Computed values

iridium thermal ALD on the Ir(111) surface by alternating IrCl3 and (CH3)3CNH2 pulses, doses: 10 Pa for 2 s then 100 Pa for 10 s, with 5 s purges by a mean-field microkinetic model on r2SCAN+rVV10//rev-vdW-DF2 (worse than guessing on published processes) (remark: this model missed its lab check; unlimited, CVD-like growth from an endless supply of gas, with solid C favoured) -> net GPC (Ir, 400 °C) 33 atoms/nm²